Crystal  Theory  Result
Cl–Si(O)(O)–Si–Cl dimers at −0.5% strain  GGA-PBE  steric and strain contribution to the energy 0.98 eV per dimer; IE 5.59 eV
surface with H–Si(NH)–S–Si–Cl dimers subjected to +0.5% strain  GGA-PBE  steric and strain contribution to the energy 1.50 eV per dimer
dimerized HO-Si(NH)(O)-O-Si-CCH surface subjected to +0.5% strain  GGA-PBE  steric and strain contribution to the energy 0.63 eV per dimer
H–Si–S–Si–OH dimers  GGA-PBE  steric and strain contribution to the energy 0.08 eV per dimer; IE 4.77 eV
dimerized H3CO-Si(O)-O-Si-OH surface subjected to +0.5% strain  GGA-PBE  steric and strain contribution to the energy 0.21 eV per dimer
F–Si(O)–O–Si–OH dimers  GGA-PBE  steric and strain contribution to the energy 0.32 eV per dimer
H–Si–S–Si–CH3 dimers at +1% strain  GGA-PBE  steric and strain contribution to the energy 0.34 eV per dimer; IE 4.65 eV
Si–O–Si(NH) dimer capped with HO (left) and OH (right) at −1% applied strain  GGA-PBE  steric and strain contribution to the energy 0.52 eV per dimer; IE 4.45 eV